Calculated properties

crystal  space group  system  theory  remark  result
GdSeI  Pmmn  -  HSE06 hybrid DFT  -  theoretical least direct gap 3.11 eV
Zn₂SnS₄  I4̄2m, #121  -  r2SCAN meta-GGA  no self-trapped carrier was found  hole self-trapping energy 0.00 eV
HgTeSe2  P21/c  -  HSE06 hybrid DFT  -  theoretical least direct gap 1.52 eV; theoretical band gap with spin-orbit coupling 1.29 eV
Mg₂SnO₄  Pbam, #55  -  HSE06 hybrid DFT  -  complexity factor of the electrons in HSE06 1; electron mass in HSE06, in the lightest direction 0.31 mₑ; electron mass in HSE06, in the heaviest direction 0.38 mₑ; least vertical distance from the electrons' band to the next, near its edge, in HSE06 2.06 eV; assured complexity factor of the electrons in HSE06 1; assured density-of-states mass of the electrons in HSE06 0.33 mₑ
Ta₁₆GaC₈As₇  P6̄m2, #187  -  r2SCAN meta-GGA  -  shear modulus 137 GPa; Young's modulus 343 GPa
PbCd₁₆Zn₁₅Se₃₂  I4̄m2, #119  -  HSE06 hybrid DFT  -  volume 26.4 Å³ per atom
Hf₃Si₂  P4/mbm, #127  -  DFT (PBEsol)  -  net magnetic moment 0.00 μB per atom
ThPd₂Ge₂  I4/mmm, #139  (103)-oriented surface  r2SCAN meta-GGA  -  adsorption energy of H by r2SCAN -0.05 eV; adsorption energy of CO by r2SCAN -0.989 eV; adsorption energy of H less that of CO by r2SCAN 0.94 eV